First-principles data

Q: What does r2SCAN give for CO2 (P42/mnm)?
A: The formation energy is -1.36 eV/atom.

Task: estimate the r2SCAN+U result for NaMnAlO3 (R3m).
Answer: formation energy -2.49 eV/atom

Q: What does r2SCAN+rVV10 give for CsCeCdSe3 (Cmcm)?
A: The formation energy is -1.61 eV/atom.

Task: estimate the r2SCAN+rVV10 result for BeGa2Te2 (P-3m1).
Answer: formation energy -0.30 eV/atom

Q: What does r2SCAN+rVV10 give for AsSe2 (P21)?
A: The formation energy is -0.09 eV/atom.

Q: What does r2SCAN give for LiTi2VN4 (R-3m)?
A: The formation energy is -1.51 eV/atom.

Task: estimate the HSE06 result for Li2AgSiO4 (C2/c).
Answer: formation energy -1.93 eV/atom

Q: What does r2SCAN give for Ti2GaSi (P4/mbm) (no spin)?
A: The formation energy is -0.48 eV/atom.

Task: estimate the r2SCAN+rVV10 result for CsRb2TlAt4 (P4/mmm).
Answer: formation energy -1.29 eV/atom

Q: What does r2SCAN+rVV10 give for Bi2InTe3 (P-3m1)?
A: The formation energy is -0.27 eV/atom.

Q: What does r2SCAN+rVV10 give for GeC (Immm)?
A: The formation energy is 0.30 eV/atom.

Task: estimate the r2SCAN result for CsCr3Se4 (P6/mmm).
Answer: formation energy -0.80 eV/atom

Q: What does r2SCAN+U give for tetragonal BiCoO3 (P4mm)?
A: The formation energy is -1.27 eV/atom.

In the lab, Ga2O3 (C2/m) shows a formation enthalpy of -1079 kJ/mol.
Q: What does r2SCAN give for κ-Ga2O3 (Pna21) (no spin)?
A: The formation energy is -2.07 eV/atom.

Q: What does r2SCAN give for SrCoMnN2 (Pmmn)?
A: The formation energy is -0.57 eV/atom.

Q: What does r2SCAN+rVV10 give for CsRbKAuPb3Sn (Pc)?
A: The formation energy is -0.36 eV/atom.

Q: What does r2SCAN+U+rVV10 give for CrSnF7 (P4/mbm)?
A: The formation energy is -2.72 eV/atom.

Q: What does r2SCAN+rVV10 give for LaMg2MnP3 (P63/mmc)?
A: The formation energy is -0.97 eV/atom.

In the lab, Na3AlF6 (P21/c) shows a formation enthalpy of -3309.5 kJ/mol (cryolite, 298 K).
Q: What does r2SCAN give for α-Na3AlF6?
A: The formation energy is -3.40 eV/atom.

Q: What does r2SCAN give for Ta2B (I4/mcm)?
A: The formation energy is -0.59 eV/atom.

Task: estimate the r2SCAN result for Cr6Ru (R-3).
Answer: formation energy 0.07 eV/atom

Q: What does r2SCAN+rVV10 give for ordered AlAs0.8P0.2 (C2)?
A: The formation energy is -0.63 eV/atom.

Task: estimate the r2SCAN result for BiInO3 (Pbam).
Answer: formation energy -1.51 eV/atom

Q: What does r2SCAN give for Sc3Fe2Si3 (Cmcm)?
A: The formation energy is -0.68 eV/atom.